Calculated properties

atomic I adsorbed on Ni-terminated δ-Ni2Si(100) (axes b < a < c) precovered with 2.9 CH2CHCH2 per nm², 1.05 nm² cell
functional: rev-vdW-DF2
remark: the layer rearranges into a higher form than its reference, and a lower one may exist
Bader charge on the adsorbate (net): -0.31 e
Δφ on adsorption: 0.19 eV
highest unscaled harmonic adsorbate frequency ω_max: 117 cm⁻¹

Rh(C2H4)2(O2C5H7) adsorbed on NH-precovered Rh(111) at 5.7 NH nm⁻², 1.57 nm² cell, acac: acetylacetonate
functional: rev-vdW-DF2
Bader charge on the adsorbate (net): -0.01 e
Δφ on adsorption: 0.06 eV
highest unscaled harmonic adsorbate frequency ω_max: 3109 cm⁻¹

SiCl2I adsorbed on Ni/Si-terminated NiSi(010) (axes b < a < c)
functional: rev-vdW-DF2
Bader charge on the adsorbate (net): -0.31 e
adsorbate-induced work function change, one adsorbate per 1.16 nm²: -0.07 eV
highest unscaled harmonic adsorbate frequency ω_max: 524 cm⁻¹

Co(CO)3(NO) on Si-terminated CoSi2(111) with 3.6 preadsorbed CO per nm², 1.12 nm² cell
functional: rev-vdW-DF2
Bader charge on the adsorbate (net): -0.63 e
Δφ on adsorption: -0.02 eV

H2O adsorbed on Mo(321) precovered with 1.2 C6H6 per nm², 1.67 nm² cell
functional: rev-vdW-DF2
Bader charge on the adsorbate (net): -0.07 e
Δφ on adsorption: -0.01 eV
highest unscaled harmonic adsorbate frequency ω_max: 3524 cm⁻¹

CoCp2 adsorbed on bare β-Si3N4(0001), coverage 0.67 per nm², intact
functional: r2SCAN+rVV10
remark: partly dissociated, with a bond stretched by over 18%; the surface is metastable, as it has a lower form
Bader charge on the adsorbate (net, positive for electron loss): -0.23 e
vacuum energy level shift on adsorption: -1.48 eV
absolute Hirshfeld spin moment of the adsorbate: 0.77 μ_B

AlMe2(OiPr) adsorbed on fluorinated rutile TiO2(110), with 5.2 terminal F and 5.2 bridging F per nm², coverage 0.87 per nm², intact
functional: r2SCAN+rVV10
remark: the surface is metastable, as it has a lower form; at best metastable, as a reacted form is lower in r2SCAN+rVV10; a bond of the surface opens
Bader charge on the adsorbate (net, positive for electron loss): 0.41 e
vacuum energy level shift on adsorption: -1.13 eV

O3 adsorbed on Ru(0001) precovered with 2.0 tmm per nm², 1.02 nm² cell, tmm: trimethylenemethane
functional: rev-vdW-DF2
remark: an adsorbed state may be short-lived; it may split as it lands
Bader charge on the adsorbate (net): -0.97 e
Δφ on adsorption: 0.35 eV
highest unscaled harmonic adsorbate frequency ω_max: 766 cm⁻¹

CF2 adsorbed on α-quartz SiO2(10-10) with 7.6 vicinal silanols per nm², coverage 0.76 per nm², intact
functional: r2SCAN+rVV10
remark: at best metastable, as a reacted form is lower in r2SCAN+rVV10
Bader charge on the adsorbate (net, positive for electron loss): 0.03 e
vacuum energy level shift on adsorption: -0.26 eV

Ni(CH3NC(CH3)NCH2)(Me-amd) adsorbed on Al-terminated Ni2Al3(10-11), Me-amd: N,N'-dimethylacetamidinate
functional: rev-vdW-DF2
Bader charge on the adsorbate (net): -4.76 e
adsorbate-induced work function change, one adsorbate per 1.93 nm²: -0.44 eV
highest unscaled harmonic adsorbate frequency ω_max: 3054 cm⁻¹

SiH3N(CH3)2 adsorbed on Si-terminated MnP-type RhSi(011) (axes b < a < c) precovered with 3.8 CH2CHCH2 per nm², 1.58 nm² cell
functional: rev-vdW-DF2
remark: the layer rearranges into a higher form than its reference, and a lower one may exist; an adsorbed state may be short-lived; it may split as it lands; the layer has a lower arrangement that the search missed
Bader charge on the adsorbate (net): 0.02 e
Δφ on adsorption: -0.05 eV
highest unscaled harmonic adsorbate frequency ω_max: 3056 cm⁻¹

SiH3N(CH3)2 adsorbed on Ru/Si-terminated CsCl-type RuSi(110) precovered with 6.2 CO per nm², 0.97 nm² cell
functional: rev-vdW-DF2
remark: the surface itself rearranges; an adsorbed state may be short-lived
Bader charge on the adsorbate (net): 0.02 e
Δφ on adsorption: -1.15 eV
highest unscaled harmonic adsorbate frequency ω_max: 3072 cm⁻¹

Al(C2H5)3 adsorbed on Al-terminated RuAl(100) precovered with 1.9 PF3 per nm², 1.07 nm² cell
functional: rev-vdW-DF2
remark: an adsorbed state may be short-lived
Bader charge on the adsorbate (net): -0.27 e
Δφ on adsorption: -0.53 eV
highest unscaled harmonic adsorbate frequency ω_max: 3013 cm⁻¹

atomic N adsorbed on Cu(100), with half a layer of Cl in fourfold hollows (c(2×2)), coverage 0.99 per nm²
functional: r2SCAN+rVV10
Bader charge on the adsorbate (net, positive for electron loss): -1.17 e
ΔΦ: 0.31 eV
absolute Hirshfeld spin moment of the adsorbate: 0.00 μ_B

HCOOH adsorbed on Si(111), with one Cl on each top Si atom, coverage 0.87 per nm², intact
functional: r2SCAN+rVV10
Bader charge on the adsorbate (net, positive for electron loss): -0.01 e
vacuum energy level shift on adsorption: 0.01 eV

SiH2CH3/Si-terminated TaSi2(10-12) with an Ta precoverage of 17.7 nm⁻², 1.53 nm² cell
functional: rev-vdW-DF2
remark: an adsorbed state may be short-lived; the layer has a lower arrangement that the search missed
Bader charge on the adsorbate (net): -0.99 e
Δφ on adsorption: -0.15 eV
highest unscaled harmonic adsorbate frequency ω_max: 3026 cm⁻¹

H adatom on Al/Sc-terminated Al3Sc(111) at an initial Sc adatom coverage of 10.3 nm⁻², 1.16 nm² cell
functional: rev-vdW-DF2
remark: the program warned about an electronic state
Bader charge on the adsorbate (net): -0.79 e
Δφ on adsorption: -0.02 eV
highest unscaled harmonic adsorbate frequency ω_max: 979 cm⁻¹

CHCNH adsorbate on Al/Cu-terminated θ-phase CuAl2(101)
functional: rev-vdW-DF2
Bader charge on the adsorbate (net): -2.41 e
adsorbate-induced work function change, one adsorbate per 1.41 nm²: -0.33 eV
highest unscaled harmonic adsorbate frequency ω_max: 3322 cm⁻¹

EtOH adsorbed on amorphous Ta2O5 with 4.7 OH per nm², coverage 0.79 per nm², intact
functional: r2SCAN+rVV10
remark: one small patch, and a learned potential made the glass; the surface is metastable, as it has a lower form
Bader charge on the adsorbate (net, positive for electron loss): 0.08 e
vacuum energy level shift on adsorption: -0.09 eV

HI on Ir(111) with 7.8 preadsorbed CO per nm², 1.03 nm² cell
functional: rev-vdW-DF2
remark: the layer rearranges into a higher form than its reference, and a lower one may exist; an adsorbed state may be short-lived
Bader charge on the adsorbate (net): 0.30 e
Δφ on adsorption: -0.50 eV
highest unscaled harmonic adsorbate frequency ω_max: 1994 cm⁻¹

AlMe2(OiPr) adsorbed on fluorinated bixbyite Y2O3(111), with 3.1 bridging F per nm², coverage 0.52 per nm², intact
functional: r2SCAN+rVV10
Bader charge on the adsorbate (net, positive for electron loss): 0.02 e
vacuum energy level shift on adsorption: 0.08 eV

Ni(tmeda)Cl2 adsorbed on Al/Ni-terminated NiAl(110) precovered with 21.9 Ni per nm², 1.64 nm² cell, tmeda: tetramethylethylenediamine
functional: rev-vdW-DF2
remark: the program warned about an electronic state; an adsorbed state may be short-lived
Bader charge on the adsorbate (net): -0.03 e
Δφ on adsorption: -1.56 eV
highest unscaled harmonic adsorbate frequency ω_max: 3064 cm⁻¹

Cu(C2H5) adsorbed on Al/Cu-terminated η2-CuAl(001) (axes b < c < a)
functional: rev-vdW-DF2
Bader charge on the adsorbate (net): -1.02 e
adsorbate-induced work function change, one adsorbate per 1.23 nm²: -0.10 eV
highest unscaled harmonic adsorbate frequency ω_max: 2986 cm⁻¹

surface-bound Ni(CH3N(CH3)CH2CHN(CH3)CH3)Cl2 on nickel (111)
functional: rev-vdW-DF2
remark: some starts fell apart, so it may be short-lived
Bader charge on the adsorbate (net): -0.53 e
adsorbate-induced work function change, one adsorbate per 1.32 nm²: -1.42 eV

SiHCl3/Si-terminated NbSi2(10-12) with an Br precoverage of 6.5 nm⁻², 1.53 nm² cell
functional: rev-vdW-DF2
remark: the surface itself rearranges
Bader charge on the adsorbate (net): -0.02 e
Δφ on adsorption: 0.18 eV
highest unscaled harmonic adsorbate frequency ω_max: 2245 cm⁻¹

CF2 on Pt(111) precovered with 0.25 ML O in fcc sites, (2×2) cell, coverage 0.94 per nm², intact
functional: r2SCAN+rVV10
remark: at best metastable, as a reacted form is lower in r2SCAN+rVV10; a bond of the surface opens
Bader charge on the adsorbate (net, positive for electron loss): 0.57 e
ΔΦ: 0.41 eV

AlHBr/D0_23-ZrAl3(110) (Al-terminated)
functional: rev-vdW-DF2
Bader charge on the adsorbate (net): -0.70 e
adsorbate-induced work function change, one adsorbate per 1.47 nm²: 0.37 eV
highest unscaled harmonic adsorbate frequency ω_max: 1238 cm⁻¹

PH3 adsorbed on hydroxylated tetragonal SrTiO3(001), SrO-ended, with 3.3 OH that bridge two Sr and 3.3 lattice OH per nm², coverage 0.83 per nm², intact
functional: r2SCAN+rVV10
remark: the real surface's reconstruction is left out; the surface is metastable, as it has a lower form
Bader charge on the adsorbate (net, positive for electron loss): -0.02 e
vacuum energy level shift on adsorption: 0.00 eV

CoH(PF3)4 on the Co/Si-terminated (100) surface of CoSi at an initial H coverage of 10.2 atoms nm⁻², 1.56 nm² cell
functional: rev-vdW-DF2
Bader charge on the adsorbate (net): -0.09 e
Δφ on adsorption: 0.00 eV
highest unscaled harmonic adsorbate frequency ω_max: 1898 cm⁻¹

HCOOH on fluorinated bixbyite In2O3(111) (3.4 bridging F/nm²), coverage 0.56 per nm², intact
functional: r2SCAN+rVV10
remark: at best metastable, as a reacted form is lower in r2SCAN+rVV10; a bond of the surface opens
Bader charge on the adsorbate (net, positive for electron loss): 0.02 e
vacuum energy level shift on adsorption: -0.23 eV

Ti(OiPr)4 adsorbed on Si0.5Ge0.5(100), with OH on each dimer's Si and H on its Ge, on alternate sides of the row, coverage 0.41 per nm², intact
functional: r2SCAN+rVV10
remark: one random arrangement of the alloy
Bader charge on the adsorbate (net, positive for electron loss): 0.04 e
vacuum energy level shift on adsorption: -0.41 eV

CH3 adsorbate on a tetragonal WSi2(112) slab with Si termination and a pre-existing Br adlayer of 6.4 atoms nm⁻², 1.24 nm² cell
functional: rev-vdW-DF2
remark: the surface itself rearranges; the layer rearranges into a higher form than its reference, and a lower one may exist; the layer has a lower arrangement that the search missed
Bader charge on the adsorbate (net): -0.61 e
Δφ on adsorption: -0.30 eV
highest unscaled harmonic adsorbate frequency ω_max: 3040 cm⁻¹